Simulation summary

GGA-PBEsol run on (11-20)-oriented Cd2ZnS2Se surface (P3m1, #156), 8.3 Å thick layer finished: IP = 5.9 eV